formula & system & functional & remark & ΔEFS vs. neutral site + H2S(g) [eV] \\
\hline
O vacancy near the HfO2/SiO2/Si0.75Ge0.25(001) interface (Si0.75Ge0.25 strained to Si) & 0.3 Å into the Si0.75Ge0.25 from interface 1, the upper (001) face of Si0.75Ge0.25 against SiO2, total charge 0, reaction: Si-Si + H2S → Si-SH + H-Si & RPBE & one path at one site in one model; an end point may not be fully relaxed; the path dips below its end; not checked against measurements & 1.39 \\